| Crystal | Symmetry | Case | Method | Remark | Result |
|---|---|---|---|---|---|
| gas-phase ligand exchange between Pt(CH2CHCH2)2 and BH3 to form PtH(CH2CHCH2) and BH2CH2CHCH2 | - | - | CCSD(T)//ωB97X-D3(BJ) | not checked against measurements | ΔH_r(T = 298 K) 98.5 kJ mol⁻¹ |
| monoclinic Ga2O3 | - | zinc-sulfur pair (Zn_Ga–S_O), charge 0, spin 1/2, on the Ga site with 4 O at a mean 1.84 Å and the O site with 3 Ga at a mean 1.91 Å, about Cs symmetry, nucleus: Zn with 3 O at 1.87 to 1.89 Å and 1 S at 2.31 Å, part of the defect, 2.31 Å from the atom with the most spin | DD-PBE0 on HSE06 geometries | this charge is never the stable one; the isotropic part lacks core polarization | ⁶⁷Zn Fermi contact parameter a -16.0 MHz; Zn-67 anisotropic HFCC A_dip (A∥ = A_iso + 2A_dip) 2.84 MHz |
| hydroxylated hexagonal La2O3(0001), with 10.0 OH per nm² | - | surface O atom (bonded to 4 La; 3.4 Å below the adsorbate-free surface's top heavy atom) beside reacted SiCl4 (split into Cl3Si (on O) and Cl (on La)), coverage 0.83 per nm² | PBEsol ΔSCF on r2SCAN+rVV10 geometries | its lab check passed, but had no case like this; one of several forms of this termination; the surface is metastable, as it has a lower form; other products may be lower; a little less sure, as it converged slowly | O 1s core-level binding energy (CLBE, from the surface's pre-adsorption vacuum level, aligned to one measured peak) 531.86 eV |
| reaction Ir(cyclo[C(CH2)CHCHCHCH])* → Ir* + cyclo[C(CH2)CHCHCHCH]* on Ir(211) precovered with 3.7 O per nm² | - | surface cell area 1.09 nm² | rev-vdW-DF2 | this method missed its lab check on clean surfaces' barriers; the barrier may be far too high, as the path may not begin at the reactant's lowest pose; the layer rearranges into a higher form than its reference, and a lower one may exist; the clean surface was searched harder than the layer; DFT didn't follow the whole path; it binds differently on the clean surface | TS energy shift, covered minus clean surface, gas-referenced 1.67 eV |
| W2C | P-31m | Zr migration by the vacancy mechanism, on W's site, paired with a vacancy of W | RPBE on r2SCAN geometries | not checked against measurements; activation energies built on it missed their lab check | activation energy for migration within the (001) plane 3.08 eV; upper bound on the migration barrier for three-dimensional diffusion 3.14 eV; peak energy of the highest impurity–vacancy exchange step, measured from the most strongly bound impurity–vacancy pair 2.64 eV |
| gaseous TiF2(OH) | - | name: difluoro(hydroxo)titanium | binary-encounter-Bethe (BEB) theory on G0W0 levels//ωB97X-D3(BJ) | not checked against measurements | electron-impact ionization rate constant (Maxwellian EEDF, T_e = 2 eV) 9.7e-17 m³/s; electron-impact ionization rate constant (Maxwellian EEDF, T_e = 3 eV) 8.9e-16 m³/s; electron-impact ionization rate constant (Maxwellian EEDF, T_e = 5 eV) 6.8e-15 m³/s; electron-impact ionization rate constant (Maxwellian EEDF, T_e = 10 eV) 4.2e-14 m³/s |
| transformation of HOCl plus GeH(OH)2(SiH3) into HCl plus GeH(OH)2(OSiH3) under aqueous conditions | - | in pure water, 1 M undissociated molecules, continuum solvation only | DLPNO-CCSD(T)/CBS//B3LYP-D4 plus ωB97M-V/SMD solvation | checked against only a few measurements | Δ_rG(25 °C) -373.5 kJ mol⁻¹ |
| cubic Al3Sc | Pm-3m | randomly placed W atoms on Al sites, c = 12.0/100 per lattice site, or 16% relative to Al sites only | DFT (PBEsol) | - | density ρ 4.93 g/cm³; volumetric strain with respect to the ideal crystal with an equal number of sites (error bar of at least 0.5 percentage points) 0.1 % |